First-principles data

Calculations on OH adsorbate on a fluorinated m-HfO2(-111) slab, 18.3 F atoms/nm² (not dissociated, surface concentration 0.76E14 cm-2) with r²SCAN+rVV10 (remark: the surface is metastable, as it has a lower form; a bond of the surface opens) yield a min. d(O–Hf), adsorbate O to surface Hf of 2.07 angstrom and a maximum change in O–H bond length upon adsorption of -0.008 angstrom.